Crystal; Symmetry; System; Theory; CBM depth below vacuum [eV]
ilmenite-type ZnGeO3; R-3; (11-20) surface, 7.5 Å film; vdW-DF; 5.1